{"formula": "hydroxylated (0001) surface of hexagonal La2O3 with 10.0 OH groups per nm²", "case": "reaction O-AlMeCl* + H2O → O-AlCl(OH)* + CH4 (co-reactant's ligand exchange; following O-H* + AlMe2Cl → O-AlMeCl* + CH4; the grafted Al is bonded to one O and one OH of the surface), surface cell area 1.20 nm²", "xc": "RPBE//r²SCAN+rVV10", "remark": "r2SCAN+rVV10 missed its lab check on barriers; a higher saddle may lie on the way; the barrier may be largely the molecule's release from another site; the saddle covers only a later part of the step; the saddle covers only part of the step", "reverse reaction barrier relative to the adsorbed product state [eV]": 2.14}
{"formula": "Ge dangling bond backed by two Si and one Ge near the interface of SiO2 on relaxed Si0.5Ge0.5(001)", "case": "1.4 Å into the Si0.5Ge0.5 from interface 1, total charge +1, reaction: Ge-H → bare Ge + H in a nearby bond", "xc": "HISS", "remark": "one path at one site in one model; the same calculation in HSE06 missed its lab check", "reverse activation energy [eV]": 0.64}
{"formula": "diamond(001) (2×1), H-covered apart from the site", "case": "reaction BH2* → BH* + H* (decomposition of an adsorbed fragment; the group's H moves to a surface C atom that is bonded to its site) at the two atoms of one dimer (C-BH2 and bare C), surface cell area 1.01 nm²", "xc": "ωB97M-V//r²SCAN+rVV10 with a CCSD(T) cluster correction", "remark": "r2SCAN+rVV10 missed its lab check on barriers; other bonds change too; the surface rearranged as it relaxed", "reverse activation energy [eV]": 0.96}
{"formula": "Al(111) surface, no adsorbates or surface termination groups", "case": "reaction CoCp2 → Co(C5H5)* + C5H5* (dissociative adsorption), surface cell area 1.10 nm²", "xc": "r²SCAN+rVV10", "remark": "this method missed its lab check on barriers; a higher saddle may lie on the way; the saddle covers only a later part of the step; the saddle covers only part of the step", "reverse activation energy [eV]": 1.52}
{"formula": "Ge dangling bond with three Ge back-bonds in the near-interface region of Ge(001) covered by HfO2", "case": "0.6 Å into the Ge from interface 1, the upper (001) face of Ge against HfO2, total charge 0, reaction: Ge-H → H in one of that atom's back bonds", "xc": "RPBE", "remark": "one path at one site in one model; the bonds that change differ from those named; not checked against measurements", "reverse activation energy [eV]": 0.09}
{"formula": "β-Si3N4(0001) terminated with 6.0 NH2/nm² and 6.0 NH/nm²", "case": "etch step (*N)2(*NH)SiF + HF(g) + NH3(g) → (*N)(*NH)SiF2 + *NH + NH3(g) (HF breaking the Si-N back bond (to *N), with NH3 as the proton's relay), surface unit cell of 1.50 nm²", "xc": "ωB97M-V//r²SCAN+rVV10 with a CCSD(T) cluster correction", "remark": "r2SCAN+rVV10 missed its lab check on barriers; a higher saddle may lie on the way; the saddle covers only a later part of the step; the saddle covers only part of the step", "activation energy of the reverse reaction, measured from the adsorbed products [eV]": 0.30}
{"formula": "clean monoclinic WO3(001) surface", "case": "ligand transfer O* + Hacac → O-H* + acac*, which hands acac to a top W atom (originally bonded to 5 O), surface unit cell of 1.08 nm²", "xc": "r²SCAN+rVV10", "remark": "not checked against measurements; a higher saddle may lie on the way; a lower path may exist; its electronic state is in doubt; other bonds change too; the saddle covers only part of the step; the saddle may be that of another motion", "reverse activation energy [eV]": 0.09}
{"formula": "an N dangling bond (backed by two Si) near the interface of Si2N2O on Si(001)", "case": "4.7 Å into the amorphous Si2N2O from interface 2, total charge 0, reaction: N• + H2 → N-H + H", "xc": "HISS", "remark": "one path at one site in one model; the released atom ends up bonded, not free; not checked against measurements", "reverse activation energy [eV]": 1.08}
{"formula": "unsaturated As bond with As, Ga and In back-bonds, one each, near the interface of Al2O3 on As-terminated In0.5Ga0.5As(001)", "case": "1.4 Å into the In0.5Ga0.5As from interface 2, the lower As-terminated (001) face of In0.5Ga0.5As against Al2O3, total charge 0, reaction: among the atoms of As-H + HF, a step that breaks As-H, As-H and Al-F and forms As-F and H-H", "xc": "DFT-HSE06", "remark": "one path at one site in one model; a more direct path may be much lower; an end point may not be fully relaxed; more than one step, with one saddle converged; the path dips below its end; not checked against measurements", "reverse activation energy [eV]": 0.08}
{"formula": "Ge dangling-bond centre with two Ge and one Si neighbours near the interface of SiO2 and relaxed Si0.25Ge0.75(001)", "case": "0.5 Å into the Si0.25Ge0.75 from interface 2, total charge 0, reaction: Ge• + HCl → Ge-Cl + H", "xc": "DFT-HSE06", "remark": "one path at one site in one model; the released atom ends up bonded, not free; an end point may not be fully relaxed; more than one step, with one saddle converged; not checked against measurements", "reverse activation energy [eV]": 1.10}
{"formula": "Si0.5Ge0.5(100)-(2×1), with one H on each dimer atom", "case": "etch step H2O2(g) → H2O (near the surface, with no covalent bond to it) + O (on the site's neighbour Ge and a further Ge), with the surface's Ge-Ge parted (the first reaction of H2O2 near the Si-Ge back bond of (*Ge)(*GeH)(*Si)SiH), near the site: one Ge that starts bonded to Si at 2.40, Ge at 2.43, Ge at 2.45 and Ge at 2.45 Å, 1.22 nm² cell", "xc": "RPBE//r²SCAN+rVV10", "remark": "r2SCAN+rVV10 missed its lab check on barriers; a structure isn't fully relaxed; another bond may react more easily; one random arrangement of the alloy", "reverse activation energy [eV]": 2.08}
{"formula": "OH-functionalized amorphous SiO2 at 4.1 OH/nm²", "case": "etch step (*O)2SiF2 + HCl(g) + NH3(g) → (*O)SiClF2 + *OH + NH3(g) (HCl breaking the Si-O back bond, with NH3 as the proton's relay; once the site has reacted with 1 HF), Si site with initial bond lengths Si-F 1.57, 1.58 Å and Si-O 1.60, 1.61 Å, breaking the 1.61 Å bond, 1.45 nm² cell", "xc": "HSE06-D3(BJ)//r²SCAN+rVV10", "remark": "r2SCAN+rVV10 missed its lab check on barriers; a higher saddle may lie on the way; one patch of a glass that a learned potential made; one site of one small amorphous model; the product is barely a minimum; the saddle covers only a later part of the step; the saddle covers only part of the step; the surface is metastable, as it has a lower form", "activation energy of the reverse reaction starting from the adsorbed products [eV]": 0.03}